Calculated properties

formula & case & functional & O-H bond length within the adsorbate [Å] \\
\hline
CH3CHOH(ads) on (CH3)3CN-precovered Mo(110) with a (CH3)3CN areal density of 2.9 × 10^14 cm⁻² & lateral cell area: 1.75 nm² & rev-vdW-DF2 & 0.98 \\